First-principles data

wurtzite OZn [P6<sub>3</sub>mc], Tc substitutional on Zn, charge +3, spin 1, about C3v symmetry, nucleus: Zn with 4 O at 1.95 to 2.09 Å, 3.45 Å from the atom with the most spin, mean of 3 alike by r2SCAN on HSE06 geometries -> C$_{Q}$(⁶⁷Zn) 16.7 MHz, spin-up minus spin-down electron count in the atom's Voronoi cell 0.008 electrons
β-Ga2O3 [C2/m], Si on Ga's site next to Zn on Ga's site, charge +1, spin 1/2, on the Ga site with 4 O at a mean 1.84 Å and the Ga site with 4 O at a mean 1.84 Å, about C1 symmetry, nucleus: Zn with 4 O at 1.88 to 2.02 Å, part of the defect, 2.02 Å from the atom with the most spin by r2SCAN on HSE06 geometries -> C$_{Q}$(⁶⁷Zn) -24.8 MHz, spin-up minus spin-down electron count in the atom's Voronoi cell 0.010 electrons
bixbyite In2O3 [Ia-3], Mg on In's site next to Zn on In's site, charge -1, spin 1/2, on the In site with 6 O at a mean 2.18 Å and the In site with 6 O at a mean 2.19 Å, about C1 symmetry, nucleus: Zn with 5 O at 2.01 to 2.24 Å, part of the defect, 2.67 Å from the atom with the most spin by PBEsol on HSE06 geometries (remark: this charge is never the stable one) -> C$_{Q}$(⁶⁷Zn) 17.1 MHz, spin-up minus spin-down electron count in the atom's Voronoi cell 0.017 electrons